Calculated properties

one CH4 molecule on free-standing monolayer h-BN with a ten-atom hole (two fused rings) whose 8 rim atoms each carry one H, the relaxed defect's two sides differ, and one is called the upper, at the transition state for passing through; r²SCAN+rVV10; highest harmonic vibrational frequency of the guest (sheet fixed) 3208 cm⁻¹; ω_harm of the guest (2nd highest mode, fixed sheet) 3164 cm⁻¹; guest harmonic frequency ω (mode 3 in descending order, sheet held stationary) 3142 cm⁻¹; ω_harm of the guest (frozen membrane, 4th highest mode) 3045 cm⁻¹; ω_harm of the guest (frozen membrane, 5th highest mode) 1557 cm⁻¹; ω_harm of the guest (frozen membrane, 6th highest mode) 1545 cm⁻¹
beta-Ga2O3 (C2/m), vacancy on Ga's site, octahedral Ga site, charge -3, no free-carrier scattering, 1e20 defects/cm³, 300 K, relaxation-time approximation; HSE06 (partly with r²SCAN force constants) + T-matrix and Boltzmann transport (remark: the same calculation in r2SCAN missed its lab check on dopants that give free carriers; the defect's scattering is probably a little low; a lower structure may have been missed; this charge state may not be the stable one); frequency below which phonons contribute 50% of κL 1.9 THz; phonon mean free path at 50% cumulative thermal conductivity 70 nm